- double perovskite caesium silver indium bromide, neutral vacancy on the In sublattice, 40-atom simulation cell, with respect to the elemental phases: DFT (PBEsol) (remark: doubtful) formation energy 3.6 eV
- PdSbSe (P213), neutral Se vacancy, 24-atom cell, from the pure elements: PET-OMat-S (machine-learned potential) formation energy 1.4 eV
- gray arsenic(112̄0), 5.7 Å thin film: DFT (PBEsol) (remark: doubtful: it includes the strain energy of another functional's geometry) specific surface energy 0.7 J/m2
- Mg5Zn2O7 (C2/m): rigid-ion Morse (force field) softest optical mode frequency at q = 0 (negative if unstable) 162.3 1/cm